Within optB88-vdW//rev-vdW-DF2, the elementary step SiHBr* → SiBr* + H* on the Si-terminated ZrSi2(021) surface, axes c < a < b (remark: not checked against measurements) is found to have a ΔE of reaction with adsorbates at infinite separation of -0.54 eV.
Within r2SCAN ΔSCF on r2SCAN+rVV10 geometries, an O atom (bonded to H and C, and to Ti of the surface) of intact adsorbed BuOH on anatase TiO2(001) hydroxylated to 4.7 terminal OH groups/nm² (coverage 0.78 per nm²) (remark: the real surface's full reconstruction is left out) is found to have a BE(O 1s) relative to E_vac of the surface prior to adsorption (single-line experimental calibration) of 539.08 eV, an O 1s chemical shift referenced to the substrate's own O 1s line of 3.43 eV, an initial-state contribution to the O 1s core-level shift relative to the substrate peak of 1.46 eV and a final-state component of the O 1s CLS (referenced to the substrate line) of 1.97 eV.
Within optB86b-vdW, a bilayer of H-WSeTe (Se-W-Te from the bottom) in AbA BaB stacking (sites lettered from the bottom, anions in capitals) (remark: not checked against measurements) is found to have an electrostatic potential jump from the vacuum below to the vacuum above of 1267.7 mV, an interlayer shear frequency ωS in the rigid-layer model of 15.6 cm-1 and a LB mode frequency (rigid-layer approximation) of 25.2 cm-1.
The point defect C_As in ordered In0.25Al0.75As in P-43m (an ordered alloy, with the pure elements as reservoirs) was studied in rev-vdW-DF2 with HSE06 band edges (remark: not checked against measurements), where its formation energy (EF = Eg/2) equals 1.68 eV and its ground-state defect charge for EF − EV = Eg/2 equals -1 e.
Vacancy-assisted Si migration in RhAl (rhodium aluminide) in Pm-3m (starting from Si on Rh's site and a vacancy of Rh, whose lowest pair has Si moved to Al's site) was studied in PBEsol on r2SCAN geometries (remark: not checked against measurements; an upper bound; activation energies built on it missed their lab check), where its 3D migration barrier equals 2.90 eV and its peak energy of the highest impurity–vacancy exchange step, measured from the most strongly bound impurity–vacancy pair equals 0.86 eV.
Within HSE06, C on O's site next to Ti on Hf's site in HfO2 in Pca21 (charge -1, spin 1/2, on the O site with 3 Hf at a mean 2.10 Å, about C1 symmetry, nucleus: O with 3 Hf at 2.08 to 2.18 Å and 1 Ti at 2.38 Å, 2.79 Å from the atom with the most spin) (remark: this charge is never the stable one; the electron may be partly the host's own) is found to have a ¹⁷O principal hyperfine coupling constant (smallest in magnitude) of -15.2 MHz, a ¹⁷O A-tensor eigenvalue of intermediate magnitude of -15.3 MHz, a largest-magnitude principal value of the ¹⁷O hyperfine tensor of -28.4 MHz and a core contribution to the ¹⁷O Fermi contact term of 3.14 MHz.
Within r²SCAN, an O atom (bonded to 1 Ga and 3 Zn; 2.98 Å from the defect) at interstitial H (charge +1; as a hydroxyl; nearest metals Zn at 2.3 Å, Zn at 2.3 Å, Zn at 2.5 Å, Zn at 2.6 Å and Zn at 2.6 Å) in amorphous Ga-Zn-O with Ga:Zn = 1:5 (remark: not checked against measurements; a learned potential made the glass; without the cell's charged background, about 0.2 eV higher per unit of positive charge; with the core hole its sign may differ) is found to have an O 1s binding energy shift without final-state effects, relative to the O average in the defect-free film of 0.68 eV and an initial-state ΔBE(O 1s) vs. the same atom without the defect of 0.04 eV.
The point defect Pt_In in InP (indium phosphide) (net spin 3 μB at charge 0 and 2 μB at charge -1) was studied in DD-r2SCAN (remark: the spin is unsure; such values missed their lab check), where its emission FWHM at 0 K for electron capture in charge state 0 equals 0.11 eV and its emission FWHM at 0 K for hole capture in charge state -1 equals 0.13 eV.
Within rev-vdW-DF2, Sc in place of one Rh atom in the top plane of the Rh(111) surface is found to have a vertical position of Sc above the clean surface's outermost atoms of 0.33 Å, a displacement Δr of Sc from its nominal lattice site of 0.33 Å, a shortest Sc–Rh distance of 2.73 Å, a Bader charge on Sc of 1.46 e and a Δr_max (host atoms) of 0.03 Å.
The reaction O-Sn(NMe2)(OH)2* + H2O → O-Sn(OH)3* + HNMe2 (co-reactant's ligand exchange; following O-H* + Sn(NMe2)4 → O-Sn(NMe2)3* + HNMe2 and then O-Sn(NMe2)3* + H2O → O-Sn(NMe2)2(OH)* + HNMe2 and then O-Sn(NMe2)2(OH)* + H2O → O-Sn(NMe2)(OH)2* + HNMe2; the grafted Sn is bonded to one O of the surface) on α-cristobalite SiO2(101) with a single-silanol surface concentration of 4.9 × 10¹⁴ cm⁻² (1.63 nm² cell) was studied in r2SCAN+rVV10, where its vacuum-aligned highest occupied eigenvalue of the slab in the final state without any gas-phase product equals -7.94 eV, its lowest unoccupied orbital energy of the slab on the vacuum scale after the step, once any gaseous product has left equals -2.94 eV and its change in outward dipole moment per cell from the pre-reaction to the post-reaction surface (any gaseous product removed) equals -0.18 e Å.
Within r2SCAN on HSE06 geometries, the O_N-Ge_Al complex in AlN (aluminum nitride) (charge +1, spin 1/2, about Cs symmetry, nucleus: Al with 1 O at 1.83 Å and 3 N at 1.86 to 1.89 Å, 3.29 Å from the atom with the most spin, mean of 2 alike) (remark: this charge is never the stable one; the isotropic part lacks core polarization) is found to have an a_iso(²⁷Al) of -4.42 MHz and an axial part b of the aluminum-27 hyperfine interaction (A∥ = A_iso + 2b) of 0.63 MHz.
Within r²SCAN, an O atom (bonded to 1 In and 2 Ga; 3.37 Å from the defect) at interstitial H (charge +1; as a hydroxyl; nearest metals Ga at 2.4 Å, Ga at 2.5 Å, Ga at 2.6 Å, Ga at 3.0 Å and Ga at 3.4 Å) in amorphous In-Ga-O with In:Ga = 1:5 (remark: such values missed their lab check; a learned potential made the glass) is found to have a ¹⁷O quadrupolar coupling constant C_Q of 6.45 MHz and a quadrupole asymmetry parameter η of 0.66.
Within LDA on r2SCAN+rVV10 geometries, a shorted capacitor of tetragonal (P4mm) PbZr0.5Ti0.5O3 (001) between Cu(001) electrodes (16 cation planes thick, ending in (Zr,Ti)O2 below and PbO above, ordered alloy, fcc Cu strained to fit the film, single domain, polarized toward the top interface) (remark: the same calculation in HSE06 missed its lab check) is found to have a Schottky barrier for electrons ΦBn (P away from the contact) of 1.16 eV, a φBn at the interface where P points from the film into the electrode of 0.70 eV, a p-type Schottky barrier with polarisation pointing away from the interface of 1.19 eV and a Schottky barrier for holes ΦBp (P toward the contact) of 1.65 eV.
The Ta_Hf-Al_Zr complex in ordered Hf0.5Zr0.5O2 in Pc (polar orthorhombic phase, Hf and Zr in alternate (001) planes, charge -2, atom: Al with 6 O at 1.90 to 2.03 Å, part of the defect) was studied in HSE06 ΔSCF on r2SCAN geometries (remark: such values missed their lab check, which had only other elements), where its Al 2p core-level binding energy shift relative to substitutional Al on the Hf site in charge state -1 equals -0.27 eV.
Within HISS, interstitial O in amorphous InGaZnO4 of low density (5.24 g/cm³) (remark: a learned potential made the glass; not checked against measurements; it may sooner change its charge at some sites; a lower hop is often missed; the sites that gave a value needn't be typical) is found to have a standard deviation over sites of the lowest single-hop barrier (charge -2, the spare oxide ion moves on) of 0.48 eV.
The P_C-Be_Si complex in 4H-silicon carbide in P63mc (in its lowest form at each charge) was studied in r²SCAN (remark: not checked against measurements), where its E(0/1−) - E_VBM equals 0.53 eV, its pressure coefficient of the (0/-1) transition level relative to the valence band maximum equals 7 meV/GPa and its linear pressure coefficient of E_CBM − ε(0/-1) equals -5 meV/GPa.